formula, space group, case, theory, result
Mg2HgZnS4, R3m, R3m order with 40% unlike pairs, HSE, lattice constant a 4.007 Å; lattice constant c 39.28 Å; density 4.038 g/cm³; mean distance to the nearest neighbour 2.428 Å
Ag5FCl4, "I4/mmm, no. 139", ε_biax = -1.2% in the (001) plane, r²SCAN, lattice constant a 8.889 Å; lattice constant c 5.328 Å; density 5.522 g/cm³; mean distance to the nearest neighbour 2.512 Å; shortest distance from F to its first shell of neighbours 2.407 Å; longest distance from F to its first shell of neighbours 2.664 Å
CaGaSn, "P63/mmc, no. 194", -, GGA-PBEsol, lattice constant a 4.463 Å; lattice constant c 17.27 Å; density 5.092 g/cm³; mean distance to the nearest neighbour 2.853 Å
Al3Ga3S6TeSe2, "Cm, no. 8", -, HSE, lattice constant a 12.92 Å; lattice constant b 11.15 Å; lattice constant c 5.458 Å; density 3.574 g/cm³; mean distance to the nearest neighbour 2.321 Å; β of the conventional cell 114.8 °